crystal, space group, method, result
tetragonal ordered Hf0.2Ti0.8Mn, #123, r2SCAN, imaginary part of the interband dielectric function at 0.5 eV 78; imaginary part of the interband dielectric function at 0.75 eV 59; imaginary part of the interband dielectric function at 1 eV 35; imaginary part of the interband dielectric function at 1.25 eV 21; imaginary part of the interband dielectric function at 1.5 eV 15; imaginary part of the interband dielectric function at 2 eV 12
trigonal Ba2GaPd4Sn, #164, r2SCAN, imaginary part of the interband dielectric function at 3 eV 5.7; imaginary part of the interband dielectric function at 5 eV 4.7
orthorhombic La2Pt3Zn, #69, r2SCAN, imaginary part of the interband dielectric function at 3 eV 16; imaginary part of the interband dielectric function at 5 eV 6.8
RuPd, P4/nmm, r2SCAN, imaginary part of the interband dielectric function at 3 eV 19; imaginary part of the interband dielectric function at 5 eV 4.5
SrPd2Bi2, C2/m, r2SCAN+rVV10, imaginary part of the interband dielectric function at 3 eV 8.6; imaginary part of the interband dielectric function at 5 eV 7.3
Ca2ZnSb, Amm2, r2SCAN+rVV10, imaginary part of the interband dielectric function at 0.5 eV 3.7; imaginary part of the interband dielectric function at 0.75 eV 2.9; imaginary part of the interband dielectric function at 1 eV 3.5; imaginary part of the interband dielectric function at 1.25 eV 5.5; imaginary part of the interband dielectric function at 1.5 eV 6.8; imaginary part of the interband dielectric function at 2 eV 20
PbHgO, P4/nmm, r2SCAN+rVV10, imaginary part of the interband dielectric function at 0.5 eV 0.00; imaginary part of the interband dielectric function at 0.75 eV 0.00; imaginary part of the interband dielectric function at 1 eV 0.00; imaginary part of the interband dielectric function at 1.25 eV 0.00; imaginary part of the interband dielectric function at 1.5 eV 0.08; imaginary part of the interband dielectric function at 2 eV 2.2
orthorhombic Se4Sr3Y, #65, r2SCAN+rVV10, imaginary part of the interband dielectric function at 3 eV 0.22; imaginary part of the interband dielectric function at 5 eV 5.1
hexagonal Fe3GeTe2, #194, r2SCAN+rVV10, imaginary part of the interband dielectric function at 0.5 eV 17; imaginary part of the interband dielectric function at 0.75 eV 23; imaginary part of the interband dielectric function at 1 eV 22; imaginary part of the interband dielectric function at 1.25 eV 15; imaginary part of the interband dielectric function at 1.5 eV 22; imaginary part of the interband dielectric function at 2 eV 17
V5W4Mo, P4/mmm, r2SCAN, imaginary part of the interband dielectric function at 3 eV 21; imaginary part of the interband dielectric function at 5 eV 21
orthorhombic Ca6Pd5Sn, #71, r2SCAN, imaginary part of the interband dielectric function at 0.5 eV 86; imaginary part of the interband dielectric function at 0.75 eV 61; imaginary part of the interband dielectric function at 1 eV 41; imaginary part of the interband dielectric function at 1.25 eV 25; imaginary part of the interband dielectric function at 1.5 eV 19; imaginary part of the interband dielectric function at 2 eV 8.1
tetragonal CuRh4Ti5, #123, r2SCAN, imaginary part of the interband dielectric function at 0.5 eV 80; imaginary part of the interband dielectric function at 0.75 eV 55; imaginary part of the interband dielectric function at 1 eV 32; imaginary part of the interband dielectric function at 1.25 eV 22; imaginary part of the interband dielectric function at 1.5 eV 16; imaginary part of the interband dielectric function at 2 eV 11
tetragonal CaRh3Zr2, #123, r2SCAN, imaginary part of the interband dielectric function at 3 eV 12; imaginary part of the interband dielectric function at 5 eV 13
NbRuPdPt, Pmmm, r2SCAN, imaginary part of the interband dielectric function at 3 eV 28; imaginary part of the interband dielectric function at 5 eV 8.3
CaNi2Sn, R-3m, r2SCAN, imaginary part of the interband dielectric function at 3 eV 6.9; imaginary part of the interband dielectric function at 5 eV 4.9
rhombohedral CaIrSiSr, #160, r2SCAN+rVV10, imaginary part of the interband dielectric function at 3 eV 5.6; imaginary part of the interband dielectric function at 5 eV 2.8
tetragonal CaPd2Si2, #129, r2SCAN, imaginary part of the interband dielectric function at 3 eV 4.9; imaginary part of the interband dielectric function at 5 eV 6.2
Zr4Ir3Pt, Pm, r2SCAN, imaginary part of the interband dielectric function at 0.5 eV 67; imaginary part of the interband dielectric function at 0.75 eV 45; imaginary part of the interband dielectric function at 1 eV 31; imaginary part of the interband dielectric function at 1.25 eV 25; imaginary part of the interband dielectric function at 1.5 eV 21; imaginary part of the interband dielectric function at 2 eV 18
rhombohedral ordered LaSe0.5S0.5, #166, r2SCAN+rVV10, imaginary part of the interband dielectric function at 0.5 eV 68; imaginary part of the interband dielectric function at 0.75 eV 40; imaginary part of the interband dielectric function at 1 eV 13; imaginary part of the interband dielectric function at 1.25 eV 5.6; imaginary part of the interband dielectric function at 1.5 eV 3.4; imaginary part of the interband dielectric function at 2 eV 1.9
orthorhombic AuGeTe, #29, r2SCAN, imaginary part of the interband dielectric function at 0.5 eV 59; imaginary part of the interband dielectric function at 0.75 eV 35; imaginary part of the interband dielectric function at 1 eV 16; imaginary part of the interband dielectric function at 1.25 eV 25; imaginary part of the interband dielectric function at 1.5 eV 33; imaginary part of the interband dielectric function at 2 eV 26
hexagonal CaS2Y, #194, r2SCAN, imaginary part of the interband dielectric function at 0.5 eV 18; imaginary part of the interband dielectric function at 0.75 eV 14; imaginary part of the interband dielectric function at 1 eV 4.5; imaginary part of the interband dielectric function at 1.25 eV 2.7; imaginary part of the interband dielectric function at 1.5 eV 2.3; imaginary part of the interband dielectric function at 2 eV 2.0
monoclinic GaGePt6Sr2, #12, r2SCAN, imaginary part of the interband dielectric function at 3 eV 15; imaginary part of the interband dielectric function at 5 eV 4.6
tetragonal AsLaRh, #109, r2SCAN, imaginary part of the interband dielectric function at 0.5 eV 27; imaginary part of the interband dielectric function at 0.75 eV 15; imaginary part of the interband dielectric function at 1 eV 21; imaginary part of the interband dielectric function at 1.25 eV 25; imaginary part of the interband dielectric function at 1.5 eV 17; imaginary part of the interband dielectric function at 2 eV 21
orthorhombic CoNb, #63, r2SCAN, imaginary part of the interband dielectric function at 0.5 eV 69; imaginary part of the interband dielectric function at 0.75 eV 47; imaginary part of the interband dielectric function at 1 eV 57; imaginary part of the interband dielectric function at 1.25 eV 44; imaginary part of the interband dielectric function at 1.5 eV 36; imaginary part of the interband dielectric function at 2 eV 32
tetragonal Al3Pt4SiY2, #115, r2SCAN, imaginary part of the interband dielectric function at 0.5 eV 84; imaginary part of the interband dielectric function at 0.75 eV 57; imaginary part of the interband dielectric function at 1 eV 43; imaginary part of the interband dielectric function at 1.25 eV 30; imaginary part of the interband dielectric function at 1.5 eV 22; imaginary part of the interband dielectric function at 2 eV 12
Cu3Ag2Au4, C2/m, r2SCAN, imaginary part of the interband dielectric function at 3 eV 6.5; imaginary part of the interband dielectric function at 5 eV 4.6
monoclinic Nb5Ta2W5, #12, r2SCAN, imaginary part of the interband dielectric function at 3 eV 20; imaginary part of the interband dielectric function at 5 eV 23
tetragonal CuIn3Pd12, #123, r2SCAN, imaginary part of the interband dielectric function at 0.5 eV 151; imaginary part of the interband dielectric function at 0.75 eV 63; imaginary part of the interband dielectric function at 1 eV 31; imaginary part of the interband dielectric function at 1.25 eV 24; imaginary part of the interband dielectric function at 1.5 eV 26; imaginary part of the interband dielectric function at 2 eV 19
tetragonal InIr8, #139, r2SCAN, imaginary part of the interband dielectric function at 3 eV 21; imaginary part of the interband dielectric function at 5 eV 7.1
monoclinic B2Pd5, #15, r2SCAN, imaginary part of the interband dielectric function at 0.5 eV 76; imaginary part of the interband dielectric function at 0.75 eV 54; imaginary part of the interband dielectric function at 1 eV 36; imaginary part of the interband dielectric function at 1.25 eV 31; imaginary part of the interband dielectric function at 1.5 eV 27; imaginary part of the interband dielectric function at 2 eV 19
tetragonal Ag2InLa2, #127, r2SCAN, imaginary part of the interband dielectric function at 0.5 eV 57; imaginary part of the interband dielectric function at 0.75 eV 49; imaginary part of the interband dielectric function at 1 eV 36; imaginary part of the interband dielectric function at 1.25 eV 22; imaginary part of the interband dielectric function at 1.5 eV 19; imaginary part of the interband dielectric function at 2 eV 16
YAl5, P6322, r2SCAN, imaginary part of the interband dielectric function at 3 eV 16; imaginary part of the interband dielectric function at 5 eV 4.9